Q: What does r2SCAN give for the (100) surface of PbTe2 (I4/mcm) (10.3 Å film)?
A: The electron affinity is 4.7 eV.

Task: estimate the HSE06 result for Ga$_{4}$N$_{3}$P (11-20) (R3m, rhombohedral) (t$_{film}$ = 5.0 Å).
Answer: electron affinity 4.0 eV

Q: What does HSEsol give for the (10-11) surface of Na$_{4}$BaAs$_{2}$ (sodium barium arsenide) (R-3m, rhombohedral) (t$_{film}$ = 12.8 Å)?
A: The electron affinity is 1.8 eV.

Q: What does rSCAN give for SnGeBi$_{2}$Se$_{5}$ (010) (Cm, monoclinic) (t$_{film}$ = 11.6 Å)?
A: The electron affinity is 3.7 eV.

Task: estimate the HSE06 result for the (010) surface of RbC (rubidium carbide) (Pnma, orthorhombic) (t$_{film}$ = 11.7 Å).
Answer: electron affinity 0.7 eV

Task: estimate the LDA result for the (10-10) surface of Cs$_{2}$SnHgBr$_{6}$ (cesium tin mercury bromide) (R-3, rhombohedral) (t$_{film}$ = 9.2 Å) (remark: doubtful: the cells may differ in a second way, such as a distortion that only some of them made, so their differences needn't come from the stated change).
Answer: electron affinity 4.0 eV

Task: estimate the HISS+SOC result for high-temperature La$_{2}$WO$_{6}$ (100) (t$_{film}$ = 11.0 Å).
Answer: electron affinity 3.7 eV

Q: What does PBEsol+D3(BJ) give for ordered Mg$_{0.25}$Hg$_{0.75}$Te (11-20) (R3m, rhombohedral) (t$_{film}$ = 9.2 Å)?
A: The electron affinity is 3.9 eV.

Q: What does r2SCAN give for ordered K$_{0.4}$Li$_{0.6}$Br (010) (C2/m, monoclinic) (t$_{film}$ = 8.4 Å)?
A: The electron affinity is 1.5 eV.

Q: What does HISS+SOC give for the (100) surface of RbSr$_{2}$BiO$_{5}$ (rubidium strontium bismuth oxide) (Immm, orthorhombic) (t$_{film}$ = 8.5 Å)?
A: The electron affinity is 2.2 eV.

Q: What does r2SCAN+D4 give for the (11-20) surface of Ac2S2Te (P-3m1) (7.3 Å film)?
A: The electron affinity is 2.3 eV.

Q: What does LDA give for RbHgF$_{2}$Br (110) (P2$_{1}$/m, monoclinic) (t$_{film}$ = 7.8 Å)?
A: The electron affinity is 3.9 eV.

Q: What does PBEsol give for the (11-20) surface of CaBi$_{2}$O$_{6}$ (calcium bismuth oxide) (P-31m, trigonal) (t$_{film}$ = 5.5 Å)?
A: The electron affinity is 6.4 eV.

Q: What does vdW-DF3-opt1 give for the (100) surface of RbK2I3 (Immm) (10.0 Å film)?
A: The electron affinity is 2.1 eV.

Task: estimate the vdW-DF3-opt1 result for the (110) surface of AgBi3O4Br2 (Amm2) (5.9 Å film).
Answer: electron affinity 3.3 eV

Q: What does PBEsol give for ordered GaP$_{0.2}$As$_{0.8}$ (100) (Imm2, orthorhombic) (t$_{film}$ = 6.0 Å)?
A: The electron affinity is 4.9 eV.